DFT results

Formula; System; Functional; Result
second transition state in the aqueous cleavage of the Ge-H bond of Ge(GeH3)(OH)2-H (a cluster model of germanium) by water; "3 further explicit waters, in pure water, associative path; at this point: Ge-H breaks and H transfer"; B3LYP-D4/C-PCM; "Ge-H distance (bond to the leaving group) 1.820 Å; magnitude of the imaginary frequency 1035 cm-1"
gaseous GeH2(NMe2)2; name: bis(dimethylamino)germane; ωB97X-D3(BJ); "Ge-H distance (center to ligand) 1.547 Å; Ge-N distance (center to ligand) 1.829 Å; H-Ge-H angle 111 degrees; smallest H-Ge-N angle 105 degrees; largest H-Ge-N angle 115 degrees; N-Ge-N angle 106 degrees"